DFT results

We ran TM on B1 TiC (+1.5% uniaxial deformation along [001]) and found that its density of states within about 0.2 eV of the Fermi level is 0.144 states/eV per atom, its Drude plasma energy (mean over directions) is 3.725 eV, its Drude plasma energy (in the basal plane) is 3.700 eV, its Drude plasma energy (along c) is 3.774 eV, its resistivity times mean free path, ρλ (mean over directions) is 22.98 10⁻¹⁶ Ω m² and its resistivity times mean free path, ρλ (in the basal plane) is 23.38 10⁻¹⁶ Ω m².

When Ca2Pd2Cu [Immm] is calculated with r2SCAN, the density of states within about 0.2 eV of the Fermi level is 0.317 states/eV per atom, the Drude plasma energy (mean over directions) is 4.730 eV and the resistivity times mean free path, ρλ (mean over directions) is 16.86 10⁻¹⁶ Ω m².

We ran SOGGA on Al2In2PAs3 [C2/m] (+2.4% biaxial strain parallel to (001)) and found that its density of states within about 0.2 eV of the Fermi level is 0.395 states/eV per atom, its energy relative to the unstrained cell is 9.647 meV/atom and its mean in-plane stress, positive in tension is 3.267 GPa.

When MoAs2 [C2/m] is calculated with MGGAC, the density of states within about 0.2 eV of the Fermi level is 0.323 states/eV per atom.

When Nb4W [I4/m] (+1.5% biaxial strain parallel to (001)) is calculated with PBEsol+SOC, the density of states within about 0.2 eV of the Fermi level is 1.127 states/eV per atom.

We ran PBEsol on Ta2V2CN [Imm2] and found that its density of states within about 0.2 eV of the Fermi level is 0.834 states/eV per atom, its shear modulus (Hill average) is 91.44 GPa, its Young's modulus (Hill average) is 241.4 GPa, its Drude plasma energy (mean over directions) is 3.108 eV, its resistivity times mean free path, ρλ (mean over directions) is 12.16 10⁻¹⁶ Ω m² and its Poisson's ratio (Hill average) is 0.320.

When GeSi2C2Sn [P3m1] (+3.6% shear strain between [1-100] and [11-20]) is calculated with PBEsol, the density of states within about 0.2 eV of the Fermi level is 0.163 states/eV per atom, the resistivity times mean free path, ρλ (mean over directions) is 29.18 10⁻¹⁶ Ω m², the energy relative to the unstrained cell is 3.076 meV/atom and the shear stress is 2.188 GPa.

We ran OFR2 on WCu5Al4 [P4/mmm] (cell parameters taken from WRu5Al4) and found that its density of states within about 0.2 eV of the Fermi level is 0.303 states/eV per atom.

We ran HSE06 on TlPd5As [P4/mmm] (cell parameters taken from CdPd5As) and found that its density of states within about 0.2 eV of the Fermi level is 0.131 states/eV per atom.

We ran PBEsol on PtSeTe [P-3m1] (-2.25% uniaxial deformation along [1-100]) and found that its density of states within about 0.2 eV of the Fermi level is 0.410 states/eV per atom.

We ran r2SCAN+rVV10 on SnSi3Ge4 [P3m1] and found that its density of states within about 0.2 eV of the Fermi level is 0.080 states/eV per atom.

When hexagonal ZrO (ε = +1.6% along [1-100], all other strain components zero) is calculated with LAK, the density of states within about 0.2 eV of the Fermi level is 0.026 states/eV per atom, the energy relative to the unstrained cell is 3.194 meV/atom and the uniaxial stress, positive in tension is 5.315 GPa.